Calculations on silver(II) sulphate (AgSO4) (P-1) with r²SCAN yield an elastic modulus c45 of 9.4 GPa, an elastic modulus c46 of -14.8 GPa and an elastic modulus c56 of -8.1 GPa.